Simulation summary

We ran PET-OMat-S (machine-learned potential) on monoclinic Nb$_{2}$TiTaO$_{8}$ (space group Cm, no. 8) and found that its volume is 13.6 Å³ per atom.